β-silicon nitride (P6₃/m), Pt replacing Si (Pt_Si), q = -4, Pt relaxed off-site, no electron–phonon scattering, defect density 1e20 cm⁻³, isotropic average | HSE06 (partly with r2SCAN force constants) + T-matrix and Boltzmann transport (remark: the same calculation in r2SCAN missed its lab check on dopants that give free carriers; the defect's scattering is probably a little low; this method makes the pure crystal's conductivity far too high) | lattice thermal conductivity at 300 K with defect scattering from force-constant changes only: 79.2 W m-1 K-1
4H-SiC (P63mc), N on C's site, 4H polytype, hexagonal (h) C site, charge +1, no free-carrier scattering, 1e20 defects/cm³, averaged over directions | HSE06 (partly with r2SCAN force constants) + T-matrix and Boltzmann transport (remark: the same calculation in r2SCAN missed its lab check on dopants that give free carriers) | κ_L (300 K, defect mass perturbation only): 470 W m-1 K-1
aluminum nitride (AlN), H replacing N (H_N), direction-averaged, defect charge +2, carrier-phonon scattering not included | HSE06 (partly with r2SCAN force constants) + T-matrix and Boltzmann transport (remark: the same calculation in r2SCAN missed its lab check on dopants that give free carriers; the defect's scattering is probably a little low) | lattice thermal conductivity at 300 K for a defect concentration of 1 × 10¹⁷ cm⁻³: 339 W m-1 K-1 | lattice thermal conductivity at 300 K for a defect concentration of 1 × 10¹⁸ cm⁻³: 333 W m-1 K-1 | phonon contribution to the thermal conductivity at 300 K with 1 × 10¹⁹ defects per cm³: 286 W m-1 K-1 | phonon thermal conductivity at 300 K and a defect density of 1 × 10²⁰ cm⁻³: 162 W m-1 K-1 | κ_L at 300 K with 1 × 10²¹ defects/cm³: 63.1 W m-1 K-1
ZnInGaO4 (R3m), As on In's site, ordered model, neutral, 1e20 defects/cm³, averaged over directions | r2SCAN + T-matrix and Boltzmann transport (remark: this method missed its lab check; the real, disordered material conducts heat much less well) | κ_L (300 K, defect mass perturbation only): 24.2 W m-1 K-1 | lattice thermal conductivity at 300 K with defect scattering from force-constant changes only: 20.5 W m-1 K-1
alpha-alumina (R-3c), Sc replacing Al (Sc_Al), defect charge q = 0, n_def = 1 × 10^20 cm^-3, orientation-averaged | PBEsol (partly with r2SCAN force constants) + T-matrix and Boltzmann transport (remark: the same calculation in r2SCAN missed its lab check) | κ_L (300 K, defect mass perturbation only): 35.1 W m-1 K-1 | lattice thermal conductivity at 300 K with defect scattering from force-constant changes only: 33.5 W m-1 K-1